Compound  Space group  System  Method  Result  expt.
K₂Ni₂Si₂O₇  P3̄1m  -  r2SCAN+U  density ρ 4.15 g/cm³; energy above the convex hull of competing phases 32 meV atom⁻¹  -
AlSiCN  Pmn2₁  -  DFT (r2SCAN)  shear modulus 163 GPa; E 391 GPa  -
TiPdPt₂ (212)  P4/mmm  -  DFT (r2SCAN)  E_vac − EF 4.67 eV  -
HgPtO₂  P6₃/mmc  -  r2SCAN+rVV10  density ρ 11.22 g/cm³; energy above the convex hull of competing phases 146 meV atom⁻¹; cohesive energy (E_coh) 3.56 eV atom⁻¹; DOS at the Fermi level 0.31 per eV per atom  -
NiCu₃Al₈  Pm3̄m  point defect Hᵢ  DFT (r2SCAN)  H binding energy (one added atom) -0.28 eV; relaxation volume of one H interstitial 1.8 Å³; total magnetic moment of the cell with one extra H atom relative to the pristine cell 0.00 μ_B  -
Hf₃In₂C₂  P3̄m1  -  DFT (r2SCAN)  density ρ 10.74 g/cm³; cohesive energy (E_coh) 6.37 eV atom⁻¹; DOS at the Fermi level 0.321 per eV per atom  -
ScHf₅Pd₁₆Si₇  Pmm2  point defect Cᵢ  DFT (r2SCAN)  C binding energy (one added atom) 1.74 eV; relaxation volume of one C interstitial -0.2 Å³; total magnetic moment of the cell with one extra C atom relative to the pristine cell 0.00 μ_B  -
Ba₇Ti₈O₂₄ (211)  Pm3̄m  -  r2SCAN+rVV10  surface energy γ 1.17 J/m2  -
Mn₄Fe₈Ru₂Si₄Bi₅  Cmmm  -  DFT (r2SCAN)  calculated band gap Eg 0.00 eV  -
ScIn5GaAl5TeS17  P1  Be on Al's site  the study of a defect (r2SCAN, against HSE06's band edges, with one trapped carrier's self-interaction removed)  defect formation energy E_f (EF at midgap, most favorable chemical potentials) 0.54 eV  -
BiRhWO₆  P3  -  DFT (r2SCAN)  density ρ 8.36 g/cm³; cohesive energy (E_coh) 5.27 eV atom⁻¹  -
Sr9Y2Bi2Se9  C2/m  -  DFT (r2SCAN)  ΔEf -2.09 eV atom⁻¹  -
SrO₂  Pna2₁  -  DFT (r2SCAN)  bulk elastic modulus 70 GPa  -
CsIrTe₂  R3̄m  -  r2SCAN+rVV10  net magnetic moment μ 0.00 μB/atom  -
LiAg₃Te₂ (001)  P2₁/c  -  DFT (r2SCAN)  surface energy γ 0.27 J/m2  -
KTa₁₁B₄Bi₂  Pmmm  -  DFT (r2SCAN)  ΔEf -0.39 eV atom⁻¹  -
Ca₂NiAu  Pmma  -  DFT (r2SCAN)  ΔEf -0.43 eV atom⁻¹  -
Mg₃NiSbTe₂  R3m  -  r2SCAN+rVV10  density ρ 5.29 g/cm³; energy above the convex hull of competing phases 74 meV atom⁻¹; cohesive energy (E_coh) 3.29 eV atom⁻¹; DOS at the Fermi level 0.30 per eV per atom  -
ScTaC₂ (101̄4)  R3̄m  -  DFT (r2SCAN)  Ead (intact CH₄, r2SCAN) -0.13 eV  -
LaPd₂Ga₃ (101̄0)  P6/mmm  -  DFT (PBEsol)  surface energy γ 1.19 J/m2  -
CsAsSe2  P21/c  -  DFT (r2SCAN)  density ρ 4.29 g/cm³; energy above the convex hull of competing phases -12 meV atom⁻¹; cohesive energy (E_coh) 2.91 eV atom⁻¹  -
HoNi2B2  C2/c  (11-1) surface, no spin  DFT (r2SCAN)  E_vac − EF 2.81 eV  -
Ni2Si  P-3m1  -  DFT (r2SCAN)  ΔEf -0.40 eV atom⁻¹  Ni2Si (Pnma): formation enthalpy -33.6 kcal/mol (298 K)
NaNbS2  P63/mmc  -  DFT (r2SCAN)  bulk elastic modulus 83 GPa  -